Computed values

At the LDA level, the alpha-calcium difluoride(111) surface (12.7 Å thick film) (remark: doubtful: it includes the strain energy of another functional's geometry) shows a surface energy of 0.63 J/m². As measured, the (111) surface of CaF2 (Fm-3m) has a surface energy of 0.45 J/m² ((111) face, 298 K).
At the PBEsol level, Al1 Ga1 In1 N6 Sc3 (space group Cm) (remark: doubtful) shows a hole mass (harmonic mean over directions) of 1.992 m_e.